scalar-relativistic r²SCAN run on isolated neutral Cd–Cs atom pair, lowest electronic state found, spin-unrestricted finished: ⟨S**2⟩ at r = 1.4 Å = 0.76, ⟨S**2⟩ at r = 1.5 Å = 0.76, ⟨S**2⟩ at r = 1.6 Å = 0.76, ⟨S**2⟩ at r = 1.8 Å = 0.76, ⟨S**2⟩ at r = 2 Å = 0.76, ⟨S**2⟩ at r = 2.2 Å = 0.76
scalar-relativistic r²SCAN run on isolated neutral Si–Mo atom pair, lowest electronic state found, spin-unrestricted finished: ⟨S**2⟩ at r = 1.8 Å = 6.09, ⟨S**2⟩ at r = 2 Å = 6.25, ⟨S**2⟩ at r = 2.2 Å = 6.65